Compound & Space group & System & expt. & Theory & Remark & Result \\
\hline
KBeSb & P6̄m2 & - & - & PET-OMAD-S (machine-learned potential) & - & bulk modulus 34 GPa \\
CoNi2Mn & R-3m & - & - & HSE06 & - & volume 12.4 Å³/atom \\
Al₃InS₆ & Cm & +3% biaxial strain in the (001) plane, other dimensions held & - & r2SCAN & - & lowest optical phonon at the zone centre (negative if imaginary) 65.89 cm⁻¹; mean electronic relative permittivity 3.947; long-wavelength refractive index (mean over directions) 1.987 \\
Co3Ga & Fm-3m & - & - & PBEsol & doubtful & volume 11.0 Å³/atom \\
BeHg₂Zn₂Te₅ & R3m & - & - & PET-MAD-S 1.6 (machine-learned potential) & without LO-TO splitting & top optical phonon 465 cm-1 \\
Fr₂MnI₂Cl₄ & I4/mmm & +1% biaxial strain in the (001) plane & - & TASK & - & computed band gap 0.44 eV \\
SnS2 & Pbcn & - & SnS2 (P-3m1): formation enthalpy -153.6 kJ/mol (298 K) & MS-B86bl & - & energy of formation -0.13 eV/atom \\
BaSr₃O₄ & Pm3̄m & -2% biaxial strain in the (001) plane & - & r2SCAN & - & lowest optical phonon at the zone centre (negative if imaginary) 10.98 cm⁻¹ \\
BiAlO3 & Cm & - & - & PBEsol & - & volume 11.7 Å³/atom \\
Mo₃N₂ & R3̄c & - & - & LDA & - & density of states within about 0.2 eV of the Fermi level 0.577 states/eV per atom \\
Hg₃Cu & Pm3̄m & - & - & HSE06 & - & density of states within about 0.4 eV of the Fermi level 0.299 states/eV per atom; highest zone-centre vibration of the computed cell 126.8 cm⁻¹ \\
PdNiGaAl & P4mm & - & - & PBEsol & - & energy of formation -0.64 eV/atom \\